Calculated properties

BaMg2RhIn [P4/mmm] by r²SCAN => net moment 0.09 μB/atom
inverse Heusler Mn2NiIn by r²SCAN => net moment 0.07 μB/atom
Mn2SiO4 [Pnma] by r²SCAN+U => net moment 0.00 μB/atom
Ba2GdAmO6 [Fm-3m] by r²SCAN => net moment 0.00 μB/atom
La2CuIn3 [Pmm2] by r²SCAN => net moment 0.06 μB/atom
Ba4Cu3TiO9 [Pm-3n] by r²SCAN => net moment 0.00 μB/atom
YSc4Hf [Amm2] by r²SCAN => net moment 0.32 μB/atom
Y2CoCuC [P4/mmm] by r²SCAN => net moment 0.00 μB/atom
Rb4Ce3InSe8 [R-3m] by r²SCAN+rVV10 => net moment 0.18 μB/atom
C10H12CoN2O8P2 [P-1] by r²SCAN+rVV10 => net moment 0.00 μB/atom
Sr8Ga3N8 [C2/m] by r²SCAN => net moment 0.04 μB/atom
W3Cr13 [Amm2] by r²SCAN => net moment 0.01 μB/atom
Sc4Co3Ru [P4/mmm] by r²SCAN => net moment 0.00 μB/atom
Y6ZrS8 [Fm-3m] by r²SCAN => net moment 0.00 μB/atom
TlUCl6 [C2/m] by r²SCAN+rVV10 => net moment 0.00 μB/atom
Zr2Rh3Pd3 [Pmmm] by r²SCAN => net moment 0.13 μB/atom
La2AgIn3 [Pmm2] by r²SCAN => net moment 0.07 μB/atom
Sr3Mn2ZrO9 [P-3m1] by r²SCAN+U => net moment 0.00 μB/atom
RbCrPuO6 [P21] by r²SCAN+U => net moment 0.00 μB/atom
V11Ge8 [Pnma] by r²SCAN => net moment 0.00 μB/atom
Na2CuPuCl8 [P-1] by r²SCAN+rVV10 => net moment 0.25 μB/atom
Zr3MnIr2 [P4/mmm] by r²SCAN => net moment 0.00 μB/atom
V3InSb5 [P6/mmm] by r²SCAN+rVV10 => net moment 0.05 μB/atom
Fe4Co8Ga3Si [R-3m] by r²SCAN => net moment 1.32 μB/atom
AgNiNpO6 [P-31c] by r²SCAN+U => net moment 0.01 μB/atom
BaMg4Mn6O15 [Im-3m] by r²SCAN+U => net moment 0.85 μB/atom
Cs5PtO2Se [P4/mmm] by r²SCAN+rVV10 => net moment 0.00 μB/atom
Mn2NiPtSb2 [R3m] by r²SCAN => net moment 1.37 μB/atom
KTlPaBr6 [P-31c] by r²SCAN+rVV10 => net moment 0.11 μB/atom
Li2CaNpS4 [I-4m2] by r²SCAN => net moment 0.00 μB/atom
W2Mo6Cr [P-3m1] by r²SCAN => net moment 0.00 μB/atom
Ni2CoPdTe6 [R3] by r²SCAN => net moment 0.00 μB/atom